First-principles data

trinickel tetrasulfide (space group Fd-3m), Fe(Ni) (4-fold site), 8.33% Fe doping by SCAN => density of electronic states g(E) within roughly 0.4 eV on either side of the Fermi level 0.523 states/eV per atom
L12 MnPt3 (space group Pm-3m), Si substituting for Mn, 1 in 8 by MS1 => density of electronic states g(E) within roughly 0.4 eV on either side of the Fermi level 0.691 states/eV per atom, spin polarization P close to the Fermi level 22.34 %, total magnetic moment per cell 30.2 μB, maximum local spin moment 4.018 μB
ZrTa5Mo6 (space group C2/m), neutral Ta(Mo) (14-fold site), calculated in a cell of 24 atoms by DFT-HSE06 => density of electronic states g(E) within roughly 0.4 eV on either side of the Fermi level 0.785 states/eV per atom
YZn2Ga2 (space group P4/nmm) by DFT-HSE06 => density of electronic states g(E) within roughly 0.4 eV on either side of the Fermi level 0.213 states/eV per atom
Zr5Sb4 (space group P63/mcm), Bi(Sb) (8-fold site), substitution level 1/16 by DFT-PBEsol => density of electronic states g(E) within roughly 0.4 eV on either side of the Fermi level 0.602 states/eV per atom
Ba2IrAgN (space group P4/mmm) by DFT-HSE06 => density of electronic states g(E) within roughly 0.4 eV on either side of the Fermi level 0.339 states/eV per atom
ZrIr5P (space group P4/mmm), neutral V(P), calculated in a cell of 28 atoms by r²SCAN+SOC => density of electronic states g(E) within roughly 0.4 eV on either side of the Fermi level 0.764 states/eV per atom
Ca2MgCu2 (space group P-3m1), Al(Mg), substitution level 1/6 by DFT (LDA) => density of electronic states g(E) within roughly 0.4 eV on either side of the Fermi level 0.673 states/eV per atom
Ti2V3Al (space group Amm2) by DFT-r2SCAN => density of electronic states g(E) within roughly 0.4 eV on either side of the Fermi level 1.239 states/eV per atom, arithmetic mean of the Voigt and Reuss shear moduli 57.25 GPa, E_VRH 151.8 GPa, ν (Hill average) 0.326, polycrystalline longitudinal sound velocity 6.574 km/s, polycrystalline transverse sound velocity 3.342 km/s
Rb2AgBr3Cl (space group Amm2), Se(Cl), 25% Se doping by BEEF-vdW => density of electronic states g(E) within roughly 0.4 eV on either side of the Fermi level 0.449 states/eV per atom
Pt2Cu5Zn (space group Pbam), neutral Zn-on-Pt antisite, 32-atom cell by HSE12s => density of electronic states g(E) within roughly 0.4 eV on either side of the Fermi level 0.179 states/eV per atom
Hf6NbC7 (space group R-3m), neutral V(C) (site 1 of 4), calculated in a cell of 42 atoms by DFT-HSE06 => density of electronic states g(E) within roughly 0.4 eV on either side of the Fermi level 0.144 states/eV per atom
BaMnGa2Ge (space group P2/m), As(Ge), substitution level 1/6 by DFT-PBEsol => density of electronic states g(E) within roughly 0.4 eV on either side of the Fermi level 0.403 states/eV per atom
Mg7Ga4 (space group P-6m2), Si substituting for Ga (11-fold site), 1 in 12 by sX-LDA => density of electronic states g(E) within roughly 0.4 eV on either side of the Fermi level 0.287 states/eV per atom
RuCo2Ni3Al6 (space group Pmm2), neutral V(Ni) (next to 8 Al, 2 Co, 3 Ni and 1 Ru), calculated in a cell of 24 atoms by vdW-DF2 => density of electronic states g(E) within roughly 0.4 eV on either side of the Fermi level 0.448 states/eV per atom
paramontroseite VO2 (space group Pnma), Bi substituting for V, 1 in 8 by DFT-r2SCAN => density of electronic states g(E) within roughly 0.4 eV on either side of the Fermi level 0.333 states/eV per atom, spin polarization P close to the Fermi level 95.67 %, total magnetic moment per cell 6 μB, maximum local spin moment 1.020 μB
NbRuFePt (space group Pmmm), neutral V(Ru), calculated in a cell of 32 atoms by r²SCAN+rVV10 => density of electronic states g(E) within roughly 0.4 eV on either side of the Fermi level 0.579 states/eV per atom, spin polarization P close to the Fermi level -48.38 %, total magnetic moment per cell 20.22 μB, maximum local spin moment 2.934 μB
ZrTa2WC4 (space group I-4m2), neutral V(Zr), calculated in a cell of 32 atoms by DFT-PBEsol => density of electronic states g(E) within roughly 0.4 eV on either side of the Fermi level 0.275 states/eV per atom
δ-AuSn (space group P63/mmc) by DFT (LDA) => density of electronic states g(E) within roughly 0.4 eV on either side of the Fermi level 0.326 states/eV per atom
Ag2CuSn (space group P4/mmm), neutral Cu(Sn), calculated in a cell of 32 atoms by rVV10 => density of electronic states g(E) within roughly 0.4 eV on either side of the Fermi level 0.291 states/eV per atom
IrAu2Zn5 (space group C2/m), neutral B(i), calculated in a cell of 32 atoms by vdW-DF2 => density of electronic states g(E) within roughly 0.4 eV on either side of the Fermi level 0.275 states/eV per atom
zirconium tritelluride (space group P21/m) by rVV10 => density of electronic states g(E) within roughly 0.4 eV on either side of the Fermi level 0.354 states/eV per atom
SrHf2N3 (space group Immm) by OFR2 => density of electronic states g(E) within roughly 0.4 eV on either side of the Fermi level 0.256 states/eV per atom
La2Rh4GaAs3 (space group C222), Pt(Rh) (site 2 of 3), substitution level 1/12 by HISS => density of electronic states g(E) within roughly 0.4 eV on either side of the Fermi level 0.423 states/eV per atom